vdW-DF-cx run on CsHf2Br9 in P2/c, S substituting for Br (site 2 of 5), 1 in 36 (remark: doubtful: it includes the strain energy of another functional's geometry) finished: substitution energy E_sub = 2.7 eV
PBEsol run on RhAg2Zn5 in I4/mmm, (100) surface, 3.9 Å film finished: surface energy per unit area = 1.2 J/m2